Density: theory against experiment

eta2-CuAl (C2/m)
- calculated, LDA: 5.703 g/cm³
- calculated, PBE: 5.318 g/cm³
- calculated, PBEsol: 5.524 g/cm³
- calculated, r2SCAN: 5.49 g/cm³
- calculated, r²SCANh: 5.5 g/cm³
- calculated, r²SCAN+rVV10: 5.53 g/cm³
- lab: 5.31 g/cm³ (η)

TiFe (Pm-3m)
- calculated, PBEsol: 6.969 g/cm³
- calculated, PBE: 6.681 g/cm³
- calculated, r2SCAN: 6.79 g/cm³
- lab: 6.5 g/cm³ (298 K, as-cast)

Tl2SiF6 (Fm-3m)
- calculated, r²SCAN0: 6.04 g/cm³
- calculated, r²SCAN+rVV10: 6.32 g/cm³
- calculated, PBEsol: 6.151 g/cm³
- calculated, r2SCAN: 6.08 g/cm³
- lab: 5.72 g/cm³

KCuCl3 (P21/c)
- calculated, PBE: 2.42 g/cm³
- lab: 2.86 g/cm³ (monoclinic)

Ag2HgSnSe4 (Pmn21)
- calculated, PBE: 6.07 g/cm³
- calculated, r2SCAN: 6.262 g/cm³
- calculated, HSE06+D3: 6.56 g/cm³
- calculated, r²SCAN+rVV10: 6.4 g/cm³
- calculated, PBEsol: 6.47 g/cm³
- calculated, HSEsol: 6.5 g/cm³
- lab: 6.523 g/cm³ (orthorhombic, calculated from X-ray data)

Sb4O4(SO4)(OH)2 (Pca21)
- calculated, r²SCAN+rVV10: 4.73 g/cm³
- calculated, r2SCAN: 4.59 g/cm³
- lab: 4.62 g/cm³ (klebelsbergite)
- lab: 4.69 g/cm³ (klebelsbergite, calculated from X-ray cell)

Bi3InSn2Se8 (C2/m)
- calculated, r²SCAN+rVV10: 6.76 g/cm³
- lab: 6.954 g/cm³ (monoclinic, calculated from X-ray cell)

2H-WS2
- calculated, rVV10: 7.376 g/cm³
- calculated, optB86b-vdW: 7.6 g/cm³
- calculated, r²SCAN+D3(BJ): 7.64 g/cm³
- calculated, HSE06+D3: 7.646 g/cm³
- calculated, r²SCAN+D4: 7.53 g/cm³
- calculated, r2SCAN: 7.19 g/cm³
- calculated, vdW-DF3-opt2: 7.67 g/cm³
- calculated, r²SCAN+rVV10: 7.58 g/cm³
- lab: 7.5 g/cm³ (hexagonal, 298 K)
- lab: 7.51 g/cm³
- lab: 7.75 g/cm³ (tungstenite)
- lab: 7.6 g/cm³